Calculated properties

ordered Si1.5Ge1.5N4 (space group #6), (001) biaxial strain, ε∥ = +2.4%, ε⊥ = 0 by DFT-PBE -> hole mass (harmonic mean over directions) 1.224 m_e, mean in-plane stress, positive in tension 10.46 GPa
CoPt2Fe (space group #119) by DFT-PBEsol -> formation energy -0.12 eV/atom
TiSiO4 (titanium orthosilicate) (space group #216) by SCAN -> electron effective mass 3.92 m_e
ordered Sn0.25Si0.75C (space group #215) by GFN1-xTB (tight binding) (remark: doubtful) -> hole mass (harmonic mean over directions) 1.005 m_e
HfZrC2 (space group R-3m), +2.4% biaxial strain in the (11-20) plane by PET-OMAD-S (machine-learned potential) -> energy relative to the unstrained cell 20.59 meV/atom, mean in-plane stress, positive in tension 11.19 GPa
SnO (tin monoxide) (space group #31), -2% strain applied along the [001] axis by revPBE+D3(BJ) (remark: doubtful: it relaxed to a cell whose proportions differ from the given one's by over 8%) -> electron effective mass 0.27 m_e
Al4N3P (space group #187) by HSE06@PBE -> calculated band gap 2.09 eV
Ga2NP (space group #8) by DFT-PBEsol -> lattice constant a 18.19 Å, lattice constant b 3.501 Å, lattice constant c 5.770 Å, density 5.002 g/cm³, mean distance to the nearest neighbour 2.058 Å, β of the conventional cell 90.12 °
InN (space group P-6m2) by GFN1-xTB (tight binding) (remark: doubtful: the cell is unstable against strain in DFT) -> bulk modulus 108 GPa [experiment: InN (wurtzite, P63mc): bulk modulus = 144 GPa (X-ray diffraction)]
Cu (copper) by DFT-r2SCAN -> bulk modulus 161 GPa [experiment: bulk modulus = 137.8 GPa]
YGa2AlN4 (space group #6) by DFT (LDA) -> calculated smallest direct gap 1.945 eV
Pd3Ni5Si8 (space group #6) by PW91 -> calculated band gap 0.00 eV
ZrMoN2 (space group #187) by PET-OMat-S (machine-learned potential) -> bulk modulus 231 GPa
MgSnZn2O4 (space group #8), under uniaxial strain of +4.5% in the [001] direction, other dimensions fixed by rev-vdW-DF2 (remark: doubtful) -> hole mass (harmonic mean over directions) 1.587 m_e
W5Mo2 (space group #69), (100) biaxial strain, ε = +0.75% by SevenNet-0 (machine-learned potential) -> volume 16.2 Å³/atom
RuPt (space group #123) by DFT-r2SCAN -> density of states within about 0.2 eV of the Fermi level 1.330 states/eV per atom, mean Fermi velocity 4.885 10⁵ m/s